First-principles data

r2SCAN meta-GGA run on CaSiF6·2H2O (P2_1/c, #14) finished: hole effective mass at 4 degrees from the direction perpendicular to the bc plane = 34 m0, hole eff. mass (b direction) = 41 m0
r2SCAN meta-GGA run on Y6BiO12 (R-3, #148) finished: basal-plane hole effective mass = 3.8 m0, hole effective mass along c = 5.9 m0
r2SCAN+rVV10 run on TlHgIF2 (P2_1/m, #11) finished: hole effective mass at 16° from the c axis = 0.50 m0, hole effective mass at 16 degrees from the direction perpendicular to the bc plane = 1.4 m0, hole eff. mass (b direction) = 2.6 m0
r2SCAN meta-GGA run on Al2AsS4 (P4/nnc, #126) finished: basal-plane hole effective mass = 2.6 m0, hole effective mass along c = 3.7 m0
r2SCAN+rVV10 run on Na2Ca3I8 (C2/m) finished: hole effective mass at 13 degrees from the direction perpendicular to the bc plane = 1.0 m0, hole effective mass at 13° from the c axis = 3.8 m0, hole eff. mass (b direction) = 5.7 m0
r2SCAN meta-GGA run on Mg5PaN5 (C2/m, #12) finished: hole eff. mass (b direction) = 0.30 m0, hole effective mass at 9 degrees from the direction perpendicular to the bc plane = 8.8 m0, hole effective mass at 9° from the c axis = 27 m0
r2SCAN meta-GGA run on Ba5V3O12Cl (P6_3/m, #176) finished: basal-plane hole effective mass = 24 m0, hole effective mass along c = 8.9 m0
r2SCAN meta-GGA run on LiBiCu2O4 (P4/nmm, #129) finished: basal-plane hole effective mass = 1.5 m0, hole effective mass along c = 3.7 m0
r2SCAN meta-GGA run on Li2InGaO4 (P2/m) finished: hole mass 11° off [10−1] = 1.2 m0, hole eff. mass (b direction) = 2.6 m0, hole mass 13° off [101] = 2.9 m0
r2SCAN+rVV10 run on K3P11 (Pbcn, #60) finished: hole effective mass along c = 3.4 m0, effective hole mass parallel to a = 8.5 m0, hole eff. mass (b direction) = 23 m0
r2SCAN+U+rVV10 run on Cs3VCl7 (P4/mbm, #127) finished: basal-plane hole effective mass = 7.1 m0, hole effective mass along c = 2.8 m0
r2SCAN meta-GGA run on La3LuBeS7 (P6_3, #173) finished: basal-plane hole effective mass = 1.1 m0, hole effective mass along c = 1.1 m0